First-principles data

La₂RuNi₃Si₄ in P-4m2, tetragonal, point defect Cu_Ni (4-fold site), dopant: Cu, 8.33% by DFT (r2SCAN) → cell length a 4.069 angstrom, unit-cell parameter c 9.918 angstrom, ⟨d⟩ from the doped site to its 4 NNs 2.464 angstrom, per-atom volume change ΔV/V0 0.247 %
CoAg₃Cu₄ in R3m, rhombohedral by DFT (PBEsol) → cell length a 2.679 angstrom, unit-cell parameter c 51.69 angstrom
Sr₄In₂Ga, (10-11) surface slab, ≈14-Å-thick layer, indices in the ordered crystal's lattice basis by DFT (PBEsol) → cell length a 5.582 angstrom, unit-cell parameter b 18.63 angstrom, average nearest-neighbor distance ⟨dNN⟩ 3.323 angstrom, separation of the outermost nuclei along the surface normal 12.79 angstrom
Mg6Rh2Pd in P-3m1 by DFT (r2SCAN) → cell length a 4.530 angstrom, unit-cell parameter c 8.464 angstrom, mass per unit volume 5.056 g/cm^3, average nearest-neighbor distance ⟨dNN⟩ 2.658 angstrom, shortest nearest-neighbor distance 2.541 angstrom
TaWCr₂ in Fm-3m, cubic, point defect Fe_Cr, 1 out of 16 by DFT (r2SCAN) → cell length a 6.081 angstrom, ⟨d⟩ from the doped site to its 8 NNs 2.635 angstrom, per-atom volume change ΔV/V0 -0.278 %
Co2AlSi2 in P-3m1 by DFT (r2SCAN) → cell length a 3.893 angstrom, unit-cell parameter c 4.584 angstrom
tetradymite-type Bi₂Te₂Se in R-3m, rhombohedral, point defect C_Se, 1 out of 7 by r2SCAN+D3(BJ) → cell length a 4.256 angstrom, unit-cell parameter c 30.44 angstrom, ⟨d⟩ from the doped site to its 6 NNs 2.749 angstrom, per-atom volume change ΔV/V0 -3.811 %
ZnSiO3 ilmenite, substitutional B on the Zn site, substituted fraction x = 1/8 by DFT (r2SCAN) → cell length a 4.737 angstrom, unit-cell parameter c 14.20 angstrom, ⟨d⟩ from the doped site to its 3 NNs 1.409 angstrom, per-atom volume change ΔV/V0 2.239 %